{"compound": "Mn2O(BO3)", "space_group": "P21/c", "method": "r2SCAN+U and HSE06", "wavenumber ν̃ of the most intense IR line [cm-1]": 1188, "integrated molar absorption coefficient of the strongest IR band [km/mol]": 1558, "total infrared intensity [km/mol]": 5657, "highest polar LO phonon frequency [cm-1]": 1406}
{"compound": "CaMnSi2O6", "space_group": "C2/c", "method": "PBEsol+U", "wavenumber ν̃ of the most intense IR line [cm-1]": 827, "integrated molar absorption coefficient of the strongest IR band [km/mol]": 1110, "total infrared intensity [km/mol]": 7178, "highest polar LO phonon frequency [cm-1]": 1099}
{"compound": "Tl3AsS3", "space_group": "R3m, no. 160", "method": "r2SCAN+rVV10 and r2SCAN", "wavenumber ν̃ of the most intense IR line [cm-1]": 321, "integrated molar absorption coefficient of the strongest IR band [km/mol]": 801, "total infrared intensity [km/mol]": 2457, "highest polar LO phonon frequency [cm-1]": 360}
{"compound": "BiB2O4(OH)", "space_group": "P31, no. 144", "method": "DFT (r2SCAN)", "wavenumber ν̃ of the most intense IR line [cm-1]": 1016, "integrated molar absorption coefficient of the strongest IR band [km/mol]": 1176, "total infrared intensity [km/mol]": 9202, "highest polar LO phonon frequency [cm-1]": 3577}
{"compound": "AgCo(SeO4)2", "space_group": "C2/m", "method": "r2SCAN+U and HSE06", "wavenumber ν̃ of the most intense IR line [cm-1]": 774, "integrated molar absorption coefficient of the strongest IR band [km/mol]": 1886, "total infrared intensity [km/mol]": 6838, "highest polar LO phonon frequency [cm-1]": 918}
{"compound": "Ba2Ag2TeSF2", "space_group": "P4mm, no. 99", "method": "DFT (r2SCAN)", "wavenumber ν̃ of the most intense IR line [cm-1]": 198, "integrated molar absorption coefficient of the strongest IR band [km/mol]": 489, "total infrared intensity [km/mol]": 2112, "highest polar LO phonon frequency [cm-1]": 333}
{"compound": "CaHf(PO4)2", "space_group": "C2/m, no. 12", "method": "DFT (r2SCAN)", "wavenumber ν̃ of the most intense IR line [cm-1]": 921, "integrated molar absorption coefficient of the strongest IR band [km/mol]": 2803, "total infrared intensity [km/mol]": 10634, "highest polar LO phonon frequency [cm-1]": 1232}
{"compound": "La2ZnCoO6", "space_group": "R-3", "method": "r2SCAN+U and HSE06", "wavenumber ν̃ of the most intense IR line [cm-1]": 591, "integrated molar absorption coefficient of the strongest IR band [km/mol]": 1866, "total infrared intensity [km/mol]": 8821, "highest polar LO phonon frequency [cm-1]": 681}
{"compound": "MgZnTe2", "space_group": "Pmn21", "method": "r2SCAN+rVV10 and r2SCAN", "wavenumber ν̃ of the most intense IR line [cm-1]": 254, "integrated molar absorption coefficient of the strongest IR band [km/mol]": 185, "total infrared intensity [km/mol]": 813, "highest polar LO phonon frequency [cm-1]": 286}
{"compound": "CdAlSbSe", "space_group": "R3m, no. 160", "method": "r2SCAN+rVV10 and r2SCAN", "wavenumber ν̃ of the most intense IR line [cm-1]": 324, "integrated molar absorption coefficient of the strongest IR band [km/mol]": 377, "total infrared intensity [km/mol]": 909, "highest polar LO phonon frequency [cm-1]": 366}
{"compound": "vacancy-ordered double perovskite Rb2PdBr6", "method": "r2SCAN+rVV10 and r2SCAN", "wavenumber ν̃ of the most intense IR line [cm-1]": 66, "integrated molar absorption coefficient of the strongest IR band [km/mol]": 163, "total infrared intensity [km/mol]": 340, "highest polar LO phonon frequency [cm-1]": 262}
{"compound": "BiCu2GaSe4", "space_group": "I-42m, no. 121", "method": "r2SCAN+rVV10 and r2SCAN", "wavenumber ν̃ of the most intense IR line [cm-1]": 229, "integrated molar absorption coefficient of the strongest IR band [km/mol]": 372, "total infrared intensity [km/mol]": 1164, "highest polar LO phonon frequency [cm-1]": 246}